We ran DFT (r2SCAN) on BaCo<sub>4</sub>N<sub>2</sub> (barium cobalt nitride) (I4<sub>1</sub>/amd, tetragonal) and found that its density is 6.82 g/cm³, its energy above competing phases is 270 meV/atom, its cohesive energy is 4.38 eV/atom and its states at Fermi level is 0.47 per eV per atom.

When AuGaSiF6 (P2) is calculated with DFT (r2SCAN), the density is 4.67 g/cm³, the energy above competing phases is 77 meV/atom, the cohesive energy is 4.48 eV/atom and the states at Fermi level is 0.05 per eV per atom.

We ran DFT (r2SCAN) on Mg<sub>3</sub>Ta<sub>2</sub>N<sub>4</sub> (magnesium tantalum nitride) (C2/m, monoclinic) and found that its density is 7.85 g/cm³, its energy above competing phases is 56 meV/atom, its cohesive energy is 5.62 eV/atom and its states at Fermi level is 0.22 per eV per atom.

We ran DFT (r2SCAN) on YMnZr<sub>2</sub>N<sub>4</sub> (yttrium manganese zirconium nitride) (R3m, rhombohedral) and found that its density is 6.18 g/cm³, its energy above competing phases is 48 meV/atom, its cohesive energy is 6.35 eV/atom and its states at Fermi level is 0.15 per eV per atom.

We ran DFT (r2SCAN) on NiPt (Pmma) and found that its density is 16.01 g/cm³, its energy above competing phases is 20 meV/atom, its cohesive energy is 5.28 eV/atom and its states at Fermi level is 0.90 per eV per atom.

When Sr<sub>4</sub>CoN<sub>3</sub> (strontium cobalt nitride) (C2/m, monoclinic) is calculated with DFT (r2SCAN), the density is 4.24 g/cm³, the energy above competing phases is 34 meV/atom, the cohesive energy is 3.94 eV/atom and the states at Fermi level is 0.15 per eV per atom.

When InGa<sub>3</sub>S<sub>6</sub> (indium gallium sulfide) (Pc, monoclinic) is calculated with r2SCAN+rVV10, the density is 3.84 g/cm³, the energy above competing phases is 11 meV/atom and the cohesive energy is 3.82 eV/atom.

When Co<sub>3</sub>Ge<sub>7</sub> (cobalt germanide) (Im-3m, cubic) is calculated with DFT (r2SCAN), the density is 7.90 g/cm³, the energy above competing phases is 102 meV/atom, the cohesive energy is 4.09 eV/atom and the states at Fermi level is 0.17 per eV per atom.

We ran r2SCAN+rVV10 on Co<sub>2</sub>Sb<sub>2</sub>Se<sub>5</sub> (Pmc2<sub>1</sub>, orthorhombic) and found that its density is 6.64 g/cm³, its energy above competing phases is 116 meV/atom, its cohesive energy is 3.44 eV/atom and its states at Fermi level is 0.29 per eV per atom.

We ran r2SCAN+rVV10 on Se<sub>4</sub>O<sub>4</sub> (I4, tetragonal) and found that its density is 3.69 g/cm³ and its cohesive energy is 2.97 eV/atom.

When Bi<sub>3</sub>RuO<sub>7</sub> (bismuth ruthenium oxide) (C222<sub>1</sub>, orthorhombic) is calculated with DFT (r2SCAN), the density is 8.90 g/cm³, the energy above competing phases is 14 meV/atom and the cohesive energy is 4.24 eV/atom.

When Ni<sub>3</sub>SnN (nickel tin nitride) (Pm-3m, cubic) is calculated with DFT (r2SCAN), the density is 8.87 g/cm³, the energy above competing phases is 103 meV/atom, the cohesive energy is 4.41 eV/atom and the states at Fermi level is 0.73 per eV per atom.